Calculated properties

| Crystal | System | Functional | Remark | Result |
|---|---|---|---|---|
| (2×2)-O/Ru(0001) (0.25 ML, hcp hollow) | surface O atom (bonded to 3 Ru, and to Mo of the adsorbate; 0.4 Å above the adsorbate-free surface's top heavy atom) beside the adsorbed product of the step MoO2Cl2 → MoO2Cl* + Cl*, adsorbate coverage of 0.99 per nm² | r²SCAN+rVV10 | the product may have lower forms | shortest bond length O-Ru 2.09 Å; longest bond length O-Ru 2.44 Å; bond length O-Mo (to the adsorbate) 1.92 Å |
| antipolar o-ZrO2 (211) film (Pbca, freestanding, 4 cation layers thick) | pristine surface, indexed using lattice parameters 10.1, 5.3 and 5.1 Å | r²SCAN+rVV10 | not checked against measurements | surface energy (mean of both faces) 1.48 J/m²; energy relative to the bulk monoclinic (P21/c) phase 547.8 meV per cation; energy of the crystal that it was cut from relative to the bulk monoclinic (P21/c) phase 21.0 meV per cation; magnitude of the difference between its faces' vacuum levels 0.00 eV |
| aluminum interstitial in amorphous Sc2O3 | averaged over the lowest-energy site in each cell | DD-PBE0 on r²SCAN geometries | not checked against measurements; a learned potential made the glass; charge or spin leaves the guest in some cells; an electronic state is unsure; this method may prefer other sites; a charge between them is left out, as it didn't stay on the guest | transition level above valence band (+3/+1) 4.84 eV |
| bare W(110) | Mo(CO)6 adsorbed on a full inhibitor layer of trichloro(propyl)silane (bound by Si(nPr)Cl3 → SiC3H7* + 3 Cl*; 1.3 per nm²), 1.48 nm² cell | r²SCAN+rVV10 | not checked against measurements; the adsorbed molecule has taken so much charge that it has all but reacted; the inhibitors move aside, over an unknown barrier | molecular adsorption energy (negative if bound) -3.51 eV |
| HCl/SiO2(0001) (α-quartz, 0.7 molecules nm⁻² adsorbed on the clean siloxane-bridged surface) | 1.44 nm² surface cell | HSE06//r²SCAN+rVV10 | a rebuilt layer, which a real surface needn't reach | highest occupied level of the slab's upper half (relative to vacuum) -9.37 eV; lowest unoccupied level of the slab's upper half (relative to vacuum) -1.31 eV |
| amorphous Ga-Zn-O with Ga:Zn = 1:2 | O atom (bonded to 1 Ga and 2 Zn at 1.82 to 1.96 Å), defect-free quenched configuration #1 | r²SCAN with semicore states | such values missed their lab check; a learned potential made the glass | quadrupole coupling C_Q of ¹⁷O 4.53 MHz |
| gaseous BH(OH) | name: hydrido(hydroxo)boron | binary-encounter-Bethe (BEB) theory on Hartree-Fock orbitals with an ωB97M-V threshold | not checked against measurements | electron-impact ionization rate coefficient (Maxwellian electrons, kT = 2 eV) 2.1e-16 m³/s; electron-impact ionization rate coefficient (Maxwellian electrons, kT = 3 eV) 1.2e-15 m³/s; electron-impact ionization rate coefficient (Maxwellian electrons, kT = 5 eV) 6.1e-15 m³/s; electron-impact ionization rate coefficient (Maxwellian electrons, kT = 10 eV) 2.9e-14 m³/s |
| subsurface interstitial O under the Si-terminated Mo3Si(110) surface | 1.5 O atoms/nm², most stable site 2.15 to 4.3 Å deep | RPBE on rescaled rev-vdW-DF2 geometries | the same calculation in rev-vdW-DF2 missed its lab check on pure metals | absorption energy (O taken from gaseous H2O minus H2, negative if exothermic) 2.90 eV; energy relative to O on the surface 3.19 eV |
| initially bare GaN(10-10) surface at HF coverage of 2.0 nm⁻² | 0.99 nm² surface cell | r²SCAN+rVV10 | from a provisional projection | mean H-N ICOHP (added H bonded to 1 N) -8.70 eV; mean H-N bond order ICOBI (added H bonded to 1 N) 0.84 |
| amorphous Ga2O3 | Ga atom (bonded to 4 O; 3.26 Å from the defect) at interstitial H (charge +1; as a hydroxyl; nearest metals Ga at 2.4 Å, Ga at 2.5 Å, Ga at 2.8 Å, Ga at 3.3 Å and Ga at 3.3 Å) | r2SCAN | such values missed their lab check; a learned potential made the glass; includes a lasting rearrangement of the glass | quadrupole coupling C_Q of ⁷¹Ga -19.6 MHz; field-gradient asymmetry η 0.47 |
| amorphous MoO3 with 4.1 OH/nm² (model of the native oxide on Mo) | full inhibitor layer of acetic acid (bound by AcOH + OH* → C2H3O2* + H2O), 4.1 molecules per nm² in a 1.46 nm² surface cell | optB88-vdW//r²SCAN+rVV10 | r2SCAN+rVV10 missed its lab check on layers' densities and losses; one patch of a glass that a learned potential made; the full layer is unfavourable at 200 °C and 100 Pa | mean reaction energy per molecule 0.09 eV; reaction energy of putting back the most weakly held molecule 0.48 eV |
| tetragonal Hf0.5Zr0.5O2 (P42/nmc) whose cation sites are 12.5% Gd and 6.25% Ge and whose O sites are 3.12% vacant for charge compensation | fully relaxed, single Hf13Zr13Gd4Ge2O62 SQS | r²SCAN+rVV10 | - | effective coordination number of Ge 4.0; mean bond length of Ge 1.788 Å; effective coordination number of O 3.1; mean bond length of O 2.115 Å |